r²SCAN predicts that an O vacancy with added 2 H near the interface of amorphous SiO2 on amorphous InGaZnO4 (0.3 Å into the amorphous SiO2 from interface 1) (remark: one site in one model; the passivant doesn't stay bonded at the defect; its depth differs with its charge; this method missed its lab check) has a d(O-H), q = +4 of 0.983 Å, a harmonic ν(O-H) at charge state +4 of 3353 cm⁻¹, a fundamental O-H stretch frequency (anharmonic), charge state +4 of 3053 cm⁻¹, an O-D stretch frequency in the harmonic approximation, charge state +4 of 2441 cm⁻¹ and an anharmonic O-D LVM wavenumber, q = +4 of 2283 cm⁻¹.
r2SCAN+rVV10 predicts that vacancy-compensated Ba-doped Hf0.5Zr0.5O2 (monoclinic, P21/c) with 9.38% Ba on cation sites and 4.69% vacancies on O sites (unstressed, disorder represented by a single Zr15Hf14Ba3O61 quasirandom cell) has a β of 98.2 ° and a volume/cation of 35.69 Å³.